First-principles data

According to r2SCAN+rVV10//rev-vdW-DF2, the dissociation of adsorbed CH₃CO into adsorbed CH₃C and O on W(110) (remark: not checked against measurements) has a ΔrE for separately adsorbed species of -2.01 eV. At the r2SCAN+rVV10 level, the ligand transfer F* + SiHCl(CH3)2 → Cl* + SiHF(CH3)2, which hands Cl to a top Si atom (originally bonded to 3 O and 1 F) on α-cristobalite SiO2(101) with 4.9 F per nm² (1.63 nm² cell) shows a length of the newly formed Cl-Si bond in the product of 2.01 Å. According to PBEsol on HSE06 geometries, a Sn-vacancy complex in diamond cubic elemental silicon (Fd3̄m) (charge +1, spin 1/2, about C2h symmetry, nucleus: Sn with 6 Si at 2.87 to 2.89 Å, part of the defect, 2.87 Å from the atom with the most spin) (remark: sensitive to the k-mesh; the isotropic part lacks core polarization) has a ¹¹⁹Sn isotropic hyperfine parameter of 168 MHz and an anisotropic ¹¹⁹Sn hyperfine coupling constant b (A∥ = a + 2b) of 3.32 MHz. At the ωB97M-V//ωB97X-D3(BJ) level, the gas-phase dissociation 1,3,5-C6H3F3 → C6H2F3 (SMILES Fc1[c]c(F)cc(F)c1) + H (parent molecule: 1,3,5-trifluorobenzene) (remark: not checked against measurements) shows an energy required to break the bond at T = 0 K of 5.11 eV. At the LAK on r2SCAN geometries level, an O atom (bonded to 3 In and 1 Zn at 2.09 to 2.23 Å) in low-density amorphous InGaZnO₄ (4.75 g/cm³) (defect-free quenched configuration #2) (remark: such values missed their lab check; a learned potential made the glass) shows a ¹⁷O NMR quadrupolar coupling parameter C_Q of 2.92 MHz. At the optB88-vdW//rev-vdW-DF2 level, the dissociation of adsorbed Al(CH₃)Cl₂ into adsorbed Al(CH₃)Cl and Cl on Cu(111) (remark: the same calculation in rev-vdW-DF2 missed its lab check) shows a transition-state energy relative to the adsorbed reactant of 0.30 eV and a transition-state energy referenced to the vapor-phase reactant of -0.94 eV. At the B3LYP-D4/C-PCM level, the second activated complex formed as H₃PO₄ breaks the Si–N bond of Si(NH₂)₃–NH₂ (a cluster mimicking silicon nitride) in aqueous medium (3 further explicit waters, etchant at 1 mol/L, associative path; at this point: 2 H transfers) shows a Si–N_LG distance (LG: leaving group) of 1.944 Å and a modulus of the imaginary frequency ωi of 695 cm⁻¹. According to RPBE//r2SCAN+rVV10, the etch step (*N)2SiF2 + COF2(g) → (*N)SiF3 + *N(COF) (COF2 breaking the Si-N back bond; once the site has reacted with 1 HF) on amorphous Si3N4 with 4.3 F and 4.3 NH per nm² (at the Si that starts bonded to F at 1.58, F at 1.58, N at 1.72 and N at 1.74 Å, whose 1.72 Å bond breaks, 1.16 nm² cell) (remark: r2SCAN+rVV10 missed its lab check on barriers; its edge-sharing tetrahedra may be unusually reactive; one patch of a glass that a learned potential made; one site of one small amorphous model; the surface is metastable, as it has a lower form) has an energy barrier from the adsorbed reactants to the transition state of 1.40 eV, an E(TS) − E(separated reactants) of 1.44 eV, a reverse barrier of 1.89 eV and an overall forward barrier (maximum energy rise between any two states in reaction order) of 1.44 eV. At the DFT-LDA level, tetragonal (P42/nmc) Hf0.5Zr0.5O2 with Lu on 18.8% of the cation sites and compensating vacancies on 4.69% of the O sites (stress-free, one quasi-random Hf13Zr13Lu6O61 cell) (remark: not checked against measurements; nearer to cubic than to tetragonal) shows a minimum pseudocubic lattice parameter of 5.052 Å, a bpc (apc ≤ bpc ≤ cpc) of 5.059 Å and a longest pseudocubic axis of 5.060 Å. According to ωB97M-V//r2SCAN+rVV10, bis(cyclopentadienyl)dimethylhafnium adsorbed on a full inhibitor layer of butanethiol (bound by BuSH + OH* → C4H9S* + H2O; 3.3 per nm²), less one molecule per cell, on amorphous HfO2 with 6.7 OH per nm² (1.19 nm² cell) (remark: not checked against measurements; one patch of a glass that a learned potential made) has an energy of molecular adsorption, with negative values meaning bound of -0.94 eV. According to scalar-relativistic r2SCAN, an isolated pair of neutral K and W atoms (lowest electronic state found, spin-unrestricted) has a net number of unpaired electrons at 1.3 Å of 3, a net number of unpaired electrons at 1.4 Å of 3, a net number of unpaired electrons at 1.5 Å of 3, a net number of unpaired electrons at 1.6 Å of 3, a net number of unpaired electrons at 1.8 Å of 5 and a net number of unpaired electrons at 2 Å of 5. At the r2SCAN+rVV10 level, a freestanding (100)-oriented film of rocksalt MgO (Fm-3m, 7 cation layers thick) (adsorbate-free (3 × 3) surface unit cell) (remark: not checked against measurements; the k-mesh can miss a band edge) shows an electron affinity E_vac − EC (bulk EC, avg. of both faces) of -0.29 eV. According to B3LYP-D4/C-PCM, the intermediate in the aqueous cleavage of the Si-N bond of Si(NHSiH3)2(OH)-NHSiH3 (a cluster model of silicon nitride) by HF with acetic acid (3 further explicit waters, etchant at 1 mol/L, its parts already together, associative path; at this point: adduct) has a Si–N_LG distance (LG: leaving group) of 2.088 Å, a new Si–F bond length of 1.718 Å and a bond angle between the newly attached and departing groups of 179 °. At the r2SCAN-D4/SMD//B3LYP-D4 level, aqueous-phase hydrolytic Si–Cl bond scission facilitated by HF in the Si(SiH₃)₃–Cl cluster representing a halogen-etched Si surface (3 additional explicit H₂O, etchant at 1 mol L⁻¹, alternative pathway (direct, no adduct) rather than the lowest found) (remark: this method missed its lab check) shows a maximum Gibbs energy rise from the reactants or any minimum to a later transition state at 25 °C of 39.9 kJ/mol. According to HSE06 on r2SCAN+rVV10 geometries, antipolar o-HfO₂ (Pbca) with Sn substituted at 25% of the cation sites (zero stress, one Hf₂₄Sn₈O₆₄ special quasirandom structure (SQS)) (remark: not checked against measurements) has a HOMO offset relative to the polar orthorhombic Pca2_1 phase, with levels aligned at the anions of -0.08 eV and an anion-aligned conduction band edge, with the polar Pca21 phase's conduction band edge as zero of -0.08 eV. According to RPBE//rev-vdW-DF2, a (201) slab of iridium monosilicide (Pnma) (outer planes as cut: IrSi/Ir/Si/Si at depths of 0.0/0.2/0.6/0.9 Å, axes: 5.6 × 3.3 × 6.3 Å) (remark: not checked against measurements) has a specific surface energy of 2.1 J/m^2.